Calculated properties

Compound & Case & Method & Remark & Area-normalised count of contacts from film fluorine to electrode aluminum [per nm²] & Minimum distance between F in the film and Al in the electrode [Å] & Average contact length d_avg from fluorine in the film to aluminum in the electrode [Å] & Area-normalised count of contacts from film scandium to electrode aluminum [per nm²] & Minimum distance between Sc in the film and Al in the electrode [Å] & Average contact length d_avg from scandium in the film to aluminum in the electrode [Å] \\
\hline
(0001)-oriented wurtzite Al0.67Sc0.33N between shorted (111)-oriented aluminum electrodes & 8 cation planes thick, ordered alloy with zigzag chains of the rarer cation, fcc Al strained to fit the film, abrupt single-domain model, with 1/3 F added for each outermost cation at its top interface, polarized toward the top interface, at the interface that the polarization points toward & r²SCAN+rVV10 & not checked against measurements; an electrode reconstructed & 3.6 & 1.78 & 1.78 & 10.9 & 3.28 & 3.30 \\